DFT results

HSE06+rVV10 on r²SCAN+rVV10 geometries predicts that Ni on free-standing pristine 1L 1H-WSe2 under +6% biaxial strain (tensile) (remark: not checked against measurements) has a through-plane migration barrier across the sheet from the landing site of 0.79 eV.